gaseous As(vinyl)2, name: divinylarsenic / ωB97X-D3(BJ) / zero-point vibrational energy: 2.301 eV
Ir (space group Fm-3m), Bi on Ir's site at the 1/2⟨110⟩ edge dislocation, Burgers vector 1/2⟨110⟩, line along ⟨112⟩, glide plane (111), one defect per 9.4 Å of line / PBEsol (remark: the same calculation in r2SCAN missed its lab check in other metals) / binding energy to the dislocation (positive = attractive): 2.50 eV
beta-Si3N4 (space group P63/m), P on Si's site next to interstitial H, charge 0, Cs symmetry, local vibrational mode: the 2nd highest of 3 / HSE06 at r2SCAN's lattice (remark: may lie within the host's longitudinal optical band) / mode frequency (harmonic): 1164 cm-1
monoclinic HfO2 (space group P21/c), N on O's site next to interstitial H, in its lowest form at each charge / DD-r2SCAN (remark: not checked against measurements) / charge-state transition level (2+/0) referenced to the VBM: 1.94 eV / pressure coefficient of ε(+2/0) − E_V: -4 meV/GPa / d[E_C − ε(+2/0)]/dP: 12 meV/GPa
the gas-phase dissociative ionization e⁻ + nBuOH → CH2CH2OH⁺ (rearranged) + C2H5 + 2 e⁻, parent molecule: 1-butanol / ωB97M-V//ωB97X-D3(BJ) / thermochemical reaction threshold ΔE(0 K): 10.02 eV
amorphous In-Zn-O with In:Zn = 1:2, O atom (bonded to 1 In and 3 Zn at 1.94 to 2.14 Å) (the lower in coupling of 2 such), pristine, quenched model 2 / LAK on r2SCAN geometries (remark: such values missed their lab check; a learned potential made the glass) / ¹⁷O quadrupolar coupling constant C_Q: 2.75 MHz
O dangling bond (back-bonded to two Al atoms) with added H near the amorphous Al₂O₃/monolayer MoS₂ interface, in the amorphous Al₂O₃, 1.8 Å away from interface 1 / HSE06+D3(BJ) (remark: one site in one model; shallow levels aren't counted; a lower structure may be missing) / most stable charge state from VBM to CBM of ML MoS₂: 0.00 e
Zn and Hf co-doped wurtzite AlN (8.33% and 8.33% of cation sites, respectively), cell and ions relaxed to zero stress, one Al₄₀Zn₄Hf₄N₄₈ SQS cell, single ferroelectric domain / PBEsol (remark: not checked against measurements) / piezoelectric coefficient e33: 1.85 C m⁻² / piezoelectric coefficient e31: -0.70 C m⁻² / piezoelectric coefficient e15: -0.33 C m⁻² / substrate-clamped piezoelectric coefficient (e31,f): -1.42 C m⁻²
N on O's site in amorphous InGaZnO4 (cooled at 270 K/ps), at an O site originally bonded to Ga at 1.87 Å, Ga at 1.92 Å, In at 2.18 Å, Zn at 2.22 Å / r2SCAN (remark: a learned potential made the glass; not checked against measurements, and a related check on crystals missed; a single hole may be bound too weakly; one site in one model; may include the glass's own relaxation) / effective U parameter (correlation energy): 0.24 eV
α-quartz silicon(IV) oxide (space group P3₂21), fluorine substitutional on oxygen, most stable geometry for each charge state / r2SCAN (remark: not checked against measurements) / relaxation volume in charge state -1 with the Fermi level at the valence band maximum: 0.9 Å3 / ΔV_rel (q = -1, E_F = E_C): -14.0 Å3 / strain derivative of the defect formation energy, dE_f/dε, for biaxial tension in the (001) plane, q = -1, E_F at the VBM: -19 meV/% / strain derivative of the defect formation energy for uniaxial stress along [100] (tensile strain positive), charge state -1, E_F at the VBM, minimum over defect orientations: -19 meV/% / formation energy change per unit tensile strain under [100] uniaxial stress, highest value over orientations, q = -1, E_F at the valence band maximum: 4 meV/%
diamond cubic Si (space group Fd-3m), interstitial W, charge +1, spin 1/2, about C3v symmetry, nucleus: Si with 4 Si at 2.34 to 2.38 Å and 1 W at 2.50 Å, 2.5 Å from the atom with the most spin / PBEsol on HSE06 geometries (remark: sensitive to the k-mesh; rough, as it's sensitive to the k-mesh; the isotropic part lacks core polarization) / isotropic hyperfine constant a(²⁹Si): 6.13 MHz / axial spin-dipolar term b of the ²⁹Si A-tensor (A∥ = a_iso + 2b): -1.03 MHz
Mo(110), with half a layer of O in threefold hollows (2×1), C atom (in C2H5Zn; bonded to 2 H, C and Zn) of reacted ZnEt2 (split into C2H5Zn (on Mo) and C2H5 (on Mo)), coverage 0.89 per nm² / r2SCAN on r2SCAN+rVV10 geometries (remark: other products may be lower) / Bader atomic charge q(C) in the electronic ground state: -0.29 e / net Bader charge of the core-ionized carbon atom, core-hole charge included: -1.12 e / Bader electrons gained by the adsorbate upon core-hole creation (overestimates the charge transfer): 0.65
the reaction Ru(C6H6)(tmm)* + O* → Ru(tmm)* + cyclo[CH(O)CHCHCHCHCH]* on Ru(0001), tmm: trimethylenemethane / optB88-vdW//rev-vdW-DF2 (remark: this method puts whole depositions too far uphill) / reaction energy relative to isolated adsorbed species, without coadsorbate interactions: -1.31 eV
gas-phase electron-impact dissociative ionization e + SbF₂Br → SbFBr⁺ + F + 2e / ωB97M-V//ωB97X-D3(BJ) (remark: not checked against measurements) / thermochemical reaction threshold ΔE(0 K): 13.07 eV
gas-phase reaction ReEt(CO)5 → Re(CO)5 + Et / a collision-limit estimate on PBE0-D3(BJ) (remark: not checked against measurements) / log10 of an upper bound on the high-pressure rate constant in s⁻¹ at 200 °C: -2.8 / log10 of an upper bound on the high-pressure rate constant in s⁻¹ at 300 °C: 1.1 / log10 of an upper bound on the high-pressure rate constant in s⁻¹ at 400 °C: 3.8
wurtzite GaN (space group P63mc), Ge on N's site, net spin 2 μB at charge +3 and 3 μB at charge +2 / HSE06 (remark: one charge is never the lowest (negative U); the same atoms are lower as another defect; the spin is unsure) / mass-weighted structural difference ΔQ = (Σ m_i ΔR_i²)^½ between charge states +3 and +2: 8.03 amu^½ Å / maximum ionic displacement between the +3 and +2 charge states: 0.68 Å
interstitial O near the a-Al₂O₃/a-InGa₃Zn₂O₈ interface, 2.9 Å from interface 2 in a-Al₂O₃, bonded to 2 O for q = +2 and to 3 Al for q = -2 / HSE06 (remark: one site in one model) / net spin moment, q = -2: 0.00 μB / distance from the O atom to its nearest bonded neighbor, Al, in the -2 charge state: 1.801 Å / IAO partial charge on O (charge state -2): -0.94 e
ruthenium monoaluminide (space group Pm3̄m), [11̄0] step on the (110) surface, unreconstructed single-layer step, vicinal (4 4 1̄) surface, terrace width 11.9 Å, second most stable edge termination in PBEsol at mid-range chemical potentials, lowest-coordinated atom Ru (CN 7), deficit of 0.5 Al atoms per period relative to bulk and terraces / RPBE on rescaled PBEsol geometries (remark: the same calculation in r2SCAN+rVV10 missed its lab check) / formation energy per step period at the center of the chemical potential range bounded by the pure elements: 1412 meV / ledge energy per unit length at the centre of the chemical potential window set by the pure elements: 330.6 meV/Å / step energy per repeat unit under Ru-rich conditions (Δμ_Ru = 0 relative to elemental Ru): 1098 meV / step energy per repeat unit under Al-rich conditions (Δμ_Al = 0 relative to elemental Al): 1727 meV
O at the Σ13 (510)[001] symmetric tilt grain boundary in fcc Cu, one solute atom per 0.98 nm² / RPBE (remark: the same calculation in r2SCAN missed its lab check) / segregation energy at the most stable site, relative to an interstitial site in bulk Cu (negative = favorable segregation): -1.13 eV
S substituting for Si at the coincidence interface of C54 TiSi2(001) with Ru(0001), 0.79 nm² of interface per impurity atom, 1:3 surface cell coincidence, in-plane misorientation 29.9°, Ru slab strained by 2% and 1.4%, a axis shortest and c axis longest / PBEsol (remark: the same calculation in r2SCAN missed its lab check; an idealized interface, with no sites tried inside the Ru; the conductor would break within itself first) / Rice-Wang embrittlement energy per solute atom, signed negative for embrittlers and positive for cohesion enhancers, solute ending up on the TiSi₂ fracture surface: -0.88 eV
reaction cyclo[C(CCH2)CCHCHCH]* → cyclo[CCCHCHCH]* + CH2C* on Ru/Si-terminated CsCl-type RuSi(110) / rev-vdW-DF2 (remark: this method missed its lab check) / transition-state energy relative to the adsorbed reactant: 1.66 eV
the reaction SiHCl2* → SiHCl* + Cl* on Si-terminated C54-TiSi2(111) / RPBE//rev-vdW-DF2 (remark: not checked against measurements) / reaction energy relative to isolated adsorbed species, without coadsorbate interactions: -0.09 eV
TiAlN2 (space group I41/amd), Au on Ti's site, an ordered alloy / r2SCAN (remark: not checked against measurements) / Au impurity formation energy, referenced to bulk Au and bulk Ti: 8.34 eV
gaseous cyclohexene / CCSD(T)//ωB97X-D3(BJ) / vertical IP: 9.27 eV / adiabatic ionization energy: 8.92 eV
SiBr₄ crystal, molecular crystal, space group P21/c, Z = 4 in the primitive cell / r2SCAN-D4//rev-vdW-DF2 (remark: the same calculation in rev-vdW-DF2 missed its lab check on differences between like compounds; melting and decomposition are ignored) / log10 of the vapor pressure in Pa at -50 °C: 2.1 / log10 of the vapor pressure in Pa at 0 °C: 4.1 / log10 of the vapor pressure in Pa at 25 °C: 4.9 / log10 of the vapor pressure in Pa at 50 °C: 5.5 / T_sub at a vapor pressure of 1 Torr: 224 K
the reaction Hf(N(CH3)2)2(NH)* + H* → Hf(N(CH3)2)(NH)* + HN(CH3)2* on Hf/N-terminated HfN(100) / harmonic transition-state theory on rev-vdW-DF2 (remark: this method missed its lab check on barriers; the program warned about an electronic state; the saddle is only one stage's, and another may be higher; DFT didn't follow the whole path) / log10 of the site-normalized forward rate constant in s⁻¹ at unit coverages, 200 °C: -11.4 / log10 of the site-normalized forward rate constant in s⁻¹ at unit coverages, 300 °C: -6.8 / log10 of the site-normalized forward rate constant in s⁻¹ at unit coverages, 400 °C: -3.6 / log10 of the reverse reaction rate per site in s⁻¹ at unit coverages and 300 °C: 2.3
the reaction RhCp(CO)2(g) + 23/12 O2(g) → Rh(s) + 2/3 CpH(g) + 5/3 CO2(g) + 2 CO(g) + 1/2 H2O(g) / optB88-vdW//rev-vdW-DF2 (remark: this method missed its lab check, putting depositions too far uphill) / electronic contribution to the reaction energy: -6.75 eV / reaction free energy at 200 °C with each gas at 1 bar: -8.03 eV / reaction free energy at 300 °C with each gas at 1 bar: -8.29 eV / reaction free energy at 400 °C with each gas at 1 bar: -8.54 eV
a shorted capacitor of tetragonal (P4mm) PbTiO3 (001) between SrO-ended SrRuO3(001) electrodes, 17 cation planes thick, ending in TiO2, cubic perovskite SrRuO3 strained to fit the film, abrupt single-domain model, with Al in place of all the outermost cations at its top interface, polarized toward the top interface, reached by spontaneous reversal from the opposite polarity, at the interface that the polarization points away from / r2SCAN+rVV10 (remark: not checked against measurements; the film reconstructed here) / number of contacts per unit area between film Ti and electrode O atoms: 6.6 per nm² / shortest Ti(film)–O(electrode) distance: 2.29 Å / mean interfacial bond length between film Ti and electrode O: 2.29 Å / number of contacts per unit area between film O and electrode Sr atoms: 26.6 per nm² / shortest O(film)–Sr(electrode) distance: 2.55 Å / mean interfacial bond length between film O and electrode Sr: 2.55 Å
gaseous TiEt(NMe2)3 / PBE0-D3(BJ) / interatomic distance between the central titanium atom and the carbon atom of the ligand: 2.112 Å / interatomic distance between the central titanium atom and the nitrogen atom of the ligand: 1.889 Å / intrinsic atomic orbital (IAO) charge of the central Ti atom: 1.31 e / Bader charge of the central Ti atom: 2.05 e
amorphous Al2O3 with 7.2 OH per nm², reaction O-H* + MoOCl4 → O-MoOCl3* + HCl at a full inhibitor layer of aniline (bound by aniline + OH* → C6H6N* + H2O; 4.5 per nm²), 1.11 nm² cell, gas at 10 Pa / transition-state theory on optB88-vdW//r2SCAN+rVV10 (remark: not checked against measurements; from a constrained structure, not a true saddle; one patch of a glass that a learned potential made; the adsorbed precursor is ionized, so this holds only at about one per cell; the slab has a lower form; with estimated vibrations) / common logarithm of the net per-site reaction rate in s⁻¹ at 250 °C, competition from other reactions ignored: -24.6 / common logarithm of the net per-site reaction rate in s⁻¹ at 400 °C, competition from other reactions ignored: -19.2 / common logarithm of the net per-site reaction rate in s⁻¹ at 550 °C, competition from other reactions ignored: -15.8
amorphous In-Ga-O with In:Ga = 1:1, O atom (bonded to 1 In and 2 Ga; 3.73 Å from the defect) at interstitial H (charge -1; as a hydroxyl; nearest metals Ga at 2.3 Å, In at 2.5 Å, In at 2.8 Å, In at 3.1 Å and In at 3.4 Å) / HSE06 on r2SCAN geometries (remark: such values missed their lab check; a learned potential made the glass; metals trap two of the electrons, and in HSE06 such forms are almost never as stable as charge +1; includes a lasting rearrangement of the glass) / ¹⁷O quadrupolar coupling constant C_Q: 6.48 MHz
HfF₄ (100), reaction Hf(CH3)4* → Hf vacancy + Hf(CH3)4(g) at a top Hf atom (originally bonded to 6 F), A = 1.52 nm² per surface cell / RPBE//r2SCAN+rVV10 (remark: not checked against measurements) / desorption energy (E_des) of the etch product: -1.20 eV